Calculated properties

RhZn in C2/m, monoclinic was studied in DFT-r2SCAN, where its formation energy equals -0.36 eV per atom.
Within r2SCAN+U shifted to the HSE06 gap, AgUF6 in R-3, rhombohedral is found to have a refractive index at long wavelengths of 1.61, an electronic permittivity of 2.59, a refractive index at 589 nm of 1.65, a birefringence at long wavelengths of 0.048, a birefringence at 589 nm of 0.061 and a Abbe number of 21.
Within r2SCAN+rVV10, Ra5SrSe6 in C2/m, monoclinic is found to have a formation energy of -2.26 eV per atom.
AuScGeS3 in Cmcm, orthorhombic was studied in DFT-r2SCAN, where its hole mass (along b) equals 0.19 m_e, its hole mass (along a) equals 0.39 m_e and its hole mass (along c) equals 1.5 m_e.